DFT results

Crystal & Space group & Method & Remark & E$_{mix}$ (ref. NiSi and NiGe, both P213) [meV atom⁻¹] \\
\hline
Ni$_{2}$SiGe & P2$_{1}$, monoclinic & OFR2 & doubtful: it includes the strain energy of another functional's geometry & 21.63 \\